Computed values

HCOOH adsorbed on hydroxylated monoclinic HfO<sub>2</sub>(001) with 7.6 × 10¹⁴ bridging OH per cm², coverage 0.95 per nm², reacted: split into CHO2 (on Hf) and H (on O), 1 O-H bond opened
functional: RPBE-D3//r²SCAN+rVV10
remark: not checked against measurements; other products may be lower
adsorption energy of the reacted state relative to the gas-phase molecule (negative if exothermic): -1.18 eV

Cl<sub>2</sub> adsorbed on the clean Pd(111) surface, coverage 0.95 per nm², reacted: split into 2 × Cl (on Pd), 1 Cl-Cl bond opened
functional: RPBE
remark: the same calculation in r2SCAN+rVV10 missed its lab check
adsorption energy of the reacted state relative to the gas-phase molecule (negative if exothermic): -2.78 eV

SiH(NMe2)3 adsorbed on bare TiN(111), ending in Ti, coverage 1.08 per nm², reacted: split into SiC6H18N3 (on Ti) and H (on Ti), 1 Si-H bond opened
functional: r²SCAN+rVV10
remark: this method missed its lab check; the slab's magnetism is unchecked; the slab's magnetism is probably much exaggerated; other products may be lower
adsorption energy of the reacted state relative to the gas-phase molecule (negative if exothermic): -3.87 eV

WCl<sub>6</sub> on OH/H-terminated Si(100)-(2×1), one of each per dimer, with the OH groups all on one side of the dimer row, coverage 0.85 per nm², reacted: WHCl6 (with H from the surface, on Si)
functional: RPBE-D3//r²SCAN+rVV10
remark: not checked against measurements; the surface is metastable, as it has a lower form; other products may be lower
adsorption energy of the reacted state relative to the gas-phase molecule (negative if exothermic): -0.69 eV

MoF6 adsorbed on bare hexagonal La2O3(0001), coverage 0.83 per nm², reacted: split into MoOF5 (with O from the surface, on La) and F (on La), 1 Mo-F bond opened
functional: RPBE-D3//r²SCAN+rVV10
remark: not checked against measurements; other products may be lower
adsorption energy of the reacted state relative to the gas-phase molecule (negative if exothermic): -3.42 eV

adsorbed SF<sub>4</sub> on a bare monoclinic ZrO<sub>2</sub> (-111) surface, coverage 0.75 per nm², reacted: split into SF3 (on O and Zr) and F (on Zr), 1 S-F bond opened
functional: HSE06-D3//r²SCAN+rVV10
remark: not checked against measurements; other products may be lower
adsorption energy of the reacted state relative to the gas-phase molecule (negative if exothermic): -2.97 eV

GeH4 adsorbed on bare GaN(10-10), coverage 1.01 per nm², reacted: split into GeH3 (on N) and H (on Ga), 1 Ge-H bond opened
functional: HSE06-D3//r²SCAN+rVV10
remark: not checked against measurements; other products may be lower
adsorption energy of the reacted state relative to the gas-phase molecule (negative if exothermic): -2.16 eV

GaAs(110) surface bearing one OH per topmost Ga and one H per topmost As plus adsorbed atomic nitrogen, coverage 0.74 per nm², reacted: NH (with H from the surface, on As and Ga)
functional: rev-vdW-DF2//r²SCAN+rVV10
remark: not checked against measurements; the surface is metastable, as it has a lower form; other products may be lower
adsorption energy of the reacted state relative to the gas-phase molecule (negative if exothermic): -4.18 eV

O<sub>2</sub> adsorbed on the clean Ni(100) surface, coverage 1.04 per nm², reacted: split into 2 × O (on Ni), 1 O-O bond opened
functional: rev-vdW-DF2
remark: the same calculation in r2SCAN+rVV10 missed its lab check; other products may be lower
adsorption energy of the reacted state relative to the gas-phase molecule (negative if exothermic): -5.58 eV

SiHMe3 adsorbed on bare Cu2O(111), coverage 0.81 per nm², reacted: split into SiC3H9 (on O) and OH (with O from the surface, unbound), 1 Si-H bond opened
functional: HSE06-D3//r²SCAN+rVV10
remark: not checked against measurements; other products may be lower
adsorption energy of the reacted state relative to the gas-phase molecule (negative if exothermic): -2.43 eV

adsorbed SiHCl<sub>3</sub> on clean InP(110), coverage 0.68 per nm², reacted: split into SiHCl2 (on P) and Cl (on In), 1 Si-Cl bond opened
functional: ωB97M-V//r²SCAN+rVV10
remark: the same calculation in r2SCAN+rVV10 missed its lab check; other products may be lower
adsorption energy of the reacted state relative to the gas-phase molecule (negative if exothermic): -1.53 eV

Zr(NMe2)4 adsorbed on Ge(100)-(2×1), with one OH and one H on each dimer, and every OH on the same side of the row, coverage 0.78 per nm², reacted: ZrC8H25N4 (with H from the surface, on O)
functional: HSE06-D3//r²SCAN+rVV10
remark: not checked against measurements; other products may be lower
adsorption energy of the reacted state relative to the gas-phase molecule (negative if exothermic): -2.73 eV

Hf(NMe2)4 adsorbed on amorphous Ta2O5 with 4.7 OH per nm², coverage 0.79 per nm², reacted: HfC8H26N4 (with H2 from the surface, on O)
functional: r²SCAN+rVV10
remark: not checked against measurements; one small patch, and a learned potential made the glass; the surface is metastable, as it has a lower form; other products may be lower
adsorption energy of the reacted state relative to the gas-phase molecule (negative if exothermic): -4.31 eV

F<sub>2</sub> on an unpassivated rutile SnO<sub>2</sub>(110) surface, coverage 0.78 per nm², reacted: split into 2 × F (on Sn), 1 F-F bond opened
functional: rev-vdW-DF2//r²SCAN+rVV10
remark: not checked against measurements; depends on the slab's thickness
adsorption energy of the reacted state relative to the gas-phase molecule (negative if exothermic): -4.04 eV

NF<sub>3</sub> on fluorinated bixbyite In<sub>2</sub>O<sub>3</sub>(111) (3.4 bridging F/nm²), coverage 0.56 per nm², reacted: split into NO (with O from the surface, unbound) and 3 × F (on In), 3 F-N bonds opened
functional: ωB97M-V//r²SCAN+rVV10
remark: not checked against measurements; other products may be lower
adsorption energy of the reacted state relative to the gas-phase molecule (negative if exothermic): -4.59 eV

AlMe2(OiPr) adsorbed on bare θ-TaN(0001), ending in Ta, coverage 1.12 per nm², reacted: split into AlC5H12O (on Ta) and H (on Ta), 1 C-H bond opened
functional: rev-vdW-DF2
remark: the same calculation in r2SCAN+rVV10 missed its lab check; counts from the monomer, though the vapour can be largely dimers; the surface is metastable, as it has a lower form; other products may be lower
adsorption energy of the reacted state relative to the gas-phase molecule (negative if exothermic): -4.80 eV

trisilylamine adsorbed on chlorinated rutile TiO2(110), with 2.6 terminal Cl and 2.6 bridging Cl per nm², coverage 0.87 per nm², reacted: split into Si2NH7 (unbound) and SiH2Cl (with Cl from the surface, on O), 1 Si-N and 1 Si-H bonds opened and 1 N-H bond formed
functional: rev-vdW-DF2//r²SCAN+rVV10
remark: not checked against measurements; electrons probably enter the slab's conduction band, so it's sensitive to the cell and method; depends on the slab's thickness; other products may be lower
adsorption energy of the reacted state relative to the gas-phase molecule (negative if exothermic): -1.90 eV

PDMAT adsorption on bare Ti(0001), coverage 0.84 per nm², reacted: split into TaC8H25N4 (on Ti), C2H4N (on Ti) and H (on Ti), 1 Ta-N and 2 C-H bonds opened and 1 Ta-H bond formed
functional: r²SCAN+rVV10
remark: this method missed its lab check; the slab's magnetism is unchecked; the slab's magnetism is probably much exaggerated; other products may be lower
adsorption energy of the reacted state relative to the gas-phase molecule (negative if exothermic): -5.84 eV

NO adsorbed on α-cristobalite SiO2(101) with 4.9 Si-CH3 per nm², coverage 0.61 per nm², reacted: CH3NO (with CH3 from the surface, on Si)
functional: ωB97M-V//r²SCAN+rVV10
remark: not checked against measurements; other products may be lower
adsorption energy of the reacted state relative to the gas-phase molecule (negative if exothermic): -0.61 eV

NF<sub>3</sub> on fluorinated bixbyite Y<sub>2</sub>O<sub>3</sub>(111) (3.1 bridging F/nm²), coverage 0.52 per nm², reacted: split into NO (with O from the surface, on O and Y) and 3 × F (on Y), 3 F-N bonds opened
functional: HSE06-D3//r²SCAN+rVV10
remark: not checked against measurements; other products may be lower
adsorption energy of the reacted state relative to the gas-phase molecule (negative if exothermic): -6.74 eV

InMe3 adsorbed on bare monoclinic WO3(001), coverage 0.92 per nm², reacted: split into InC2H6 (on O) and CH3 (on O), 1 In-C bond opened
functional: r²SCAN+rVV10
remark: not checked against measurements; electrons probably enter the slab's conduction band, so it's sensitive to the cell and method; other products may be lower
adsorption energy of the reacted state relative to the gas-phase molecule (negative if exothermic): -2.29 eV

SiH<sub>2</sub>Cl<sub>2</sub> on the unhydrogenated diamond(100) (2×1) surface with symmetric C–C dimers, coverage 0.99 per nm², reacted: split into SiHCl2 (on C) and H (on C), 1 Si-H bond opened
functional: r²SCAN+rVV10
remark: this method missed its lab check; other products may be lower
adsorption energy of the reacted state relative to the gas-phase molecule (negative if exothermic): -4.15 eV

SiMe3Cl adsorbed on bare α-Al2O3(1-102), coverage 0.82 per nm², reacted: split into SiC3H9 (on O) and Cl (on Al), 1 Si-Cl bond opened
functional: HSE06-D3//r²SCAN+rVV10
remark: not checked against measurements; other products may be lower
adsorption energy of the reacted state relative to the gas-phase molecule (negative if exothermic): -1.80 eV

XeF<sub>2</sub> on hydroxylated wurtzite-phase ZnO(0001) carrying 5.6 μ-OH groups per nm², coverage 0.92 per nm², reacted: split into Xe (unbound) and 2 × F (on Zn), 2 Xe-F bonds opened
functional: RPBE-D3//r²SCAN+rVV10
remark: not checked against measurements; the slab has an unscreened polarization field; other products may be lower
adsorption energy of the reacted state relative to the gas-phase molecule (negative if exothermic): -2.66 eV

adsorption structure of SiH<sub>3</sub>(NiPr<sub>2</sub>) on bare, non-hydroxylated β-Si<sub>3</sub>N<sub>4</sub>(0001), coverage 0.67 per nm², reacted: split into SiC6H14N (on N and Si), H (on Si) and 2 × H (on N), 1 Si-H and 2 C-H bonds opened
functional: r²SCAN+rVV10
remark: not checked against measurements; the surface is metastable, as it has a lower form; other products may be lower
adsorption energy of the reacted state relative to the gas-phase molecule (negative if exothermic): -7.48 eV

SrO-terminated tetragonal SrTiO<sub>3</sub>(001), hydroxylated with 3.3 two-Sr-bridging OH and 3.3 lattice OH per nm², with SiH<sub>2</sub>Cl<sub>2</sub> adsorbed, coverage 0.83 per nm², reacted: split into SiH2Cl (on O and Sr) and Cl (on Sr), 1 Si-Cl bond opened
functional: r²SCAN+rVV10
remark: not checked against measurements; the real surface's reconstruction is left out; the surface is metastable, as it has a lower form; other products may be lower
adsorption energy of the reacted state relative to the gas-phase molecule (negative if exothermic): -2.70 eV

SF6 adsorbed on Si0.5Ge0.5(100), with OH on each dimer's Si and H on its Ge, on alternate sides of the row, coverage 0.82 per nm², reacted: split into SF4 (unbound) and 2 × F (on Si), 2 S-F bonds opened
functional: ωB97M-V//r²SCAN+rVV10
remark: not checked against measurements; one random arrangement of the alloy; other products may be lower
adsorption energy of the reacted state relative to the gas-phase molecule (negative if exothermic): -3.58 eV

adsorbed PH<sub>3</sub> on clean IrO<sub>2</sub>(110), coverage 0.83 per nm², reacted: split into PH2 (on Ir and O) and H (on Ir), 1 P-H bond opened
functional: r²SCAN+rVV10
remark: this method missed its lab check; the thin slab distorts; other products may be lower
adsorption energy of the reacted state relative to the gas-phase molecule (negative if exothermic): -2.83 eV